Calculated properties

In0.1875Ga0.8125As/In0.4375Al0.5625P on GaAs(001) / HSE06 + SOC / barrier height for electrons going from the first layer to the second layer 0.259 eV / barrier height for holes going from the first layer to the second layer 0.883 eV / calculated bandgap of the first layer 1.03 eV / calculated bandgap of the second layer 2.18 eV
BiAl0.75Sc0.25O3/NaSbO3 heterostructure, (001) orientation, at the in-plane lattice constant of LaAlO3 / a dielectric-dependent hybrid + SOC (remark: this method failed a lab check: barrier for electrons) / barrier height for electrons going from the first layer to the second layer -1.10 eV
GaN/AlGaN (Al content 62.5%) heterostructure, (0001) orientation, at the in-plane lattice constant of GaN / HSE06 + SOC / barrier height for electrons going from the first layer to the second layer 0.719 eV / calculated bandgap of the first layer 3.22 eV / calculated bandgap of the second layer 4.31 eV
In0.25Ga0.75As/In0.4375Al0.375Ga0.1875P on GaAs(001) / HSE06 + SOC / barrier height for electrons going from the first layer to the second layer 0.398 eV / barrier height for holes going from the first layer to the second layer 0.804 eV / calculated bandgap of the first layer 0.950 eV / calculated bandgap of the second layer 2.15 eV
Hg0.3125Zn0.375Cd0.3125S0.375Se0.5Te0.125/Hg0.125Zn0.5Cd0.375Se on InP(001) / HSE06 + SOC / barrier height for electrons going from the first layer to the second layer 0.260 eV / barrier height for holes going from the first layer to the second layer 0.194 eV / calculated bandgap of the first layer 1.03 eV / calculated bandgap of the second layer 1.49 eV
GaN/In0.125Al0.8125Ga0.0625N on GaN(0001) / HSE06 + SOC / barrier height for electrons going from the first layer to the second layer 0.560 eV / calculated bandgap of the first layer 3.22 eV / calculated bandgap of the second layer 4.22 eV
InAlP (In content 68.75%)/Zn0.8125Mg0.1875S0.1875Se0.8125 heterostructure, (110) orientation, at the in-plane lattice constant of Ge / HSE06 + SOC (remark: this method failed a lab check: barrier for electrons) / barrier height for electrons going from the first layer to the second layer -0.0915 eV
Si0.09375Ge0.90625/Si0.625Ge0.375 on Si0.375Ge0.625(001) / HSE06 + SOC / barrier height for electrons going from the first layer to the second layer -0.400 eV / barrier height for holes going from the first layer to the second layer 0.448 eV / calculated bandgap of the first layer 0.802 eV / calculated bandgap of the second layer 0.849 eV